MgSiAsP in I2₁2₁2₁, orthorhombic | r2SCAN+rVV10 | net magnetic moment: 0.00 μB/atom
ordered Hg₀.₅Cd₀.₅Te in R3m, rhombohedral, Naᵢ | r2SCAN+rVV10 | binding energy of one added Na atom: 0.62 eV | voltage for one added Na atom: 0.62 V | volume that one added Na atom takes up: 22.1 Å³ | change of the cell's net moment with one Na atom added: 0.00 μB
SnS in P21/m | r2SCAN+rVV10 | net magnetic moment: 0.00 μB/atom
ordered Cd₀.₈Zn₀.₂S in I4̄, tetragonal | r2SCAN+rVV10 | density: 4.72 g/cm³ | energy above competing phases: 6 meV/atom | cohesive energy: 3.04 eV/atom
Y₆In₃O₂ in I4/mmm, tetragonal | r²SCAN | calculated band gap: 0.00 eV
Cs2CdBr4 in Pnma | r²SCAN | formation energy: -1.65 eV/atom
CaNb₂Ir₂ in I4/mmm, tetragonal | r2SCAN+rVV10 | net magnetic moment: 0.00 μB/atom
Sc₂TaN₃ in Pnma, orthorhombic | r²SCAN | elongation of the equilibrium shape: 1 | flatness of the equilibrium shape: 1.093 | mean surface energy of the equilibrium shape: 1.49 J/m² | formation energy of a 5 nm particle: -1.740 eV per atom | sphericity of the equilibrium shape: 0.81
Y₃Zr₂N₄ in C2/m, monoclinic | r²SCAN | shear modulus: 111 GPa | Young's modulus: 270 GPa
AgHg2InSe4 in I-42m | r2SCAN+rVV10 | formation energy: -0.36 eV/atom
Li₄Ni₃Mn₃O₁₂ in P1̄, triclinic | r2SCAN+U | density: 4.52 g/cm³ | energy above competing phases: 47 meV/atom
Al₂Te₂Se in Cc, monoclinic, (010)-oriented surface | r2SCAN+rVV10 (remark: perhaps lowered by a distortion) | surface energy: 0.56 J/m2
Y₅GaSe₄ in I4/m, tetragonal | HSE06 | calculated band gap: 0.00 eV
Hf₄PdCu in Cmmm, orthorhombic | r²SCAN | volume: 19.0 Å³/atom
pyrite-type tin dioxide in Pa3̄, cubic, (311)-oriented surface | r²SCAN | surface energy: 1.55 J/m2
Y₁₂Co₅Ga in Immm, orthorhombic | r²SCAN | largest atomic moment: 1.53 μB | magnetisation: 0.00 T | size of the spin polarisation at Fermi level: 0.00 % | lead of parallel spins over the best other order: -18 meV per magnetic atom